[r2SCAN on r2SCAN+rVV10 geometries] a free-standing (101) film of 6 cation layers cut from tetragonal (P42/nmc) HfO2, indexed on a 3.6 × 3.6 × 5.2 Å cell, bare, doped with 1 Mg for Hf and 1 O vacancy per 45 Å² cell, dopants in the outermost cation layer (remark: the same calculation in r2SCAN+rVV10 missed its lab check; includes the doped film's leaving its phase; includes the doped film's leaving its phase with the dopants in the middle): segregation energy from the film's middle (negative if favorable) = -0.870 eV per Mg